{"compound": "Hf2Pt2GaBi", "system": "(110)-oriented film, thickness ≈ 9 Å, P substituted for the outermost Bi", "method": "HSE06", "calculated VBM–CBM gap [eV]": 0.00}
{"compound": "CaHOF", "space_group": "No. 31", "system": "(100) surface, 5.3 Å slab", "method": "HSE06", "calculated VBM–CBM gap [eV]": 5.09}